crystal, space group, theory, result
BaNiO4Y, I4mm, HSE06, theoretical bandgap E_g for a single spin orientation 3.06 eV
CuNb4P, P4/mcc, r2SCAN, modulus of elasticity in shear 91.7 GPa; elastic modulus (E) 238 GPa; Poisson's ratio 0.30; D_calc 8.15 g/cm³; bulk modulus 198 GPa; universal anisotropy index A^U 0.09